First-principles data

ScInGaAl2N5 (C2221, No. 20) | r²SCAN+rVV10 | calculated electronic band gap: 2.68 eV
CaBi2HfO6 (R3), Ge substituting for Bi (site 2 of 2), 1 in 6 | DFT (PBEsol) | energy of substitution: 1.11 eV
Pd2NiAu (R-3m), (11-20) surface, 5.5 Å film | DFT (PBEsol) | magnetization M: 0.35 Bohr magnetons per atom
BaPt4Si4(100) surface (I4/m, No. 87), t_film = 16.9 Å | HSE06 hybrid DFT | WF: 4.15 eV